Calculated properties

[r²SCAN] Li3Pd4Pb intermetallic in I4/mmm, tetragonal: volume = 15.2 Å³/atom
[r²SCAN] BaCdO2 in Pnma: hole mass in the heaviest direction = 7.071 mₑ, holes' distance to the next band at their edge = 0.08 eV
[r2SCAN+rVV10] RbGeH3 in R3m, rhombohedral: net magnetic moment = 0.00 μB/atom
[r2SCAN+rVV10] Zr2Rh intermetallic in I4/mmm, tetragonal: mean absorption of a small sphere in water from 700 to 1350 nm = 4.5 μm² per μm³, mean absorption of a small sphere in water from 400 to 700 nm = 12.5 μm² per μm³
[r²SCAN] YCdGa in P-6m2: formation energy = -0.53 eV/atom
[r2SCAN, from the Fermi surface] Cu3Au-type Pd3Sn: mean plasma frequency = 2.21 eV
[r2SCAN+rVV10] CaIn5N2 (calcium indium nitride) in P-3m1, trigonal: highest plasma frequency of any direction = 4.96 eV, difference between the highest and the lowest plasma frequency = 3.84 eV
[r²SCAN] K2NbO3(OH) in P21: volume = 13.3 Å³/atom